Computed values

When the Sb_S defect in orthorhombic ordered Cd0.2Zn0.8Se0.8S0.2 (Imm2) is calculated with r2SCAN, against HSE06's band edges, the acceptor ionization energy is 1.15 eV and the distance of the deepest charge transition level from the closer band edge is 1.15 eV. We ran a hydrogen-like model (on r2SCAN's band mass) on the Ag_i defect in wurtzite CdSe (P63mc) (remark: a hydrogen-like estimate) and found that its position of the defect's donor level below E_CBM is 0.02 eV and its distance of the deepest charge transition level from the closer band edge is 0.02 eV. We ran HSE06 on triclinic WZn7Ge8As12P4 (P1) and found that its calculated bandgap is 0.46 eV. When AgNi7Ta16O48 (P-1) is calculated with r2SCAN+U, the ρ_calc is 8.43 g/cm³ and the energy above the convex hull of competing phases is 10 meV/atom. When orthorhombic Zr4C3O (Cmmm) is calculated with r2SCAN, the shear modulus μ is 163 GPa and the Young's modulus is 395 GPa. We ran r2SCAN on tetragonal Mg4PtCu (I422) and found that its formation enthalpy is -0.43 eV atom⁻¹. We ran r2SCAN+rVV10 on triclinic BaCaPrBiO6 (P-1) and found that its shear modulus μ is 50 GPa and its Young's modulus is 132 GPa. We ran PBEsol on the monoclinic Hf5Zr2N2(20-3) surface (C2/m) and found that its E_surf is 1.76 J m⁻². When tetragonal NbOBr2Cl (P-421m) is calculated with r2SCAN+rVV10, the net magnetization is 0.00 μB/atom. We ran r2SCAN on cubic Zr7Pd16Ga8Bi (Fm-3m) and found that its ρ_calc is 9.63 g/cm³, its cohesion energy is 4.75 eV atom⁻¹ and its electronic density of states at the Fermi level N(E_F) is 0.65 per eV per atom. When V2WMo (Fm-3m) is calculated with r2SCAN, the ρ_calc is 11.04 g/cm³, the energy above the convex hull of competing phases is 10 meV/atom, the cohesion energy is 5.84 eV atom⁻¹ and the electronic density of states at the Fermi level N(E_F) is 0.72 per eV per atom. When the monoclinic Ba5Pd3(010) surface (C2/m) is calculated with r2SCAN, the E_surf is 0.39 J m⁻². We ran r2SCAN on the monoclinic Dy3U2Ru4(310) surface (C2/m) and found that its workfunction is 3.33 eV. When Ti2CdN (P63/mmc) is calculated with r2SCAN, the shear modulus μ is 91 GPa and the Young's modulus is 226 GPa. When tetragonal Li4OI2 (I4/mmm) is calculated with HSE06, the calculated bandgap is 5.42 eV. We ran r2SCAN on tetragonal AgBSe2 (I-42d) and found that its formation enthalpy is -0.13 eV atom⁻¹.